Computed values

CsCl-type RuGa ((110) in-plane biaxial strain of -1%) was studied in DFT (PBEsol), where its lowest zone-center optical phonon frequency (negative if imaginary) equals 218.1 1/cm, its electron-phonon coupling constant λ equals 0.549 and its 300 K electron mean free path equals 5.782 nm.
Within optB88-vdW, V₂CN in P6̄m2 is found to have a lowest zone-center optical phonon frequency (negative if imaginary) of 290.6 1/cm.
Within DFT (PBEsol), YB6 in Pm-3m is found to have a lowest zone-center optical phonon frequency (negative if imaginary) of 105.9 1/cm.
tetragonal TiH₂ (sheared by +3.38% between the [001] and [110] axes) was studied in PET-OMAD-S (machine-learned potential), where its lowest zone-center optical phonon frequency (negative if imaginary) equals 1133 1/cm.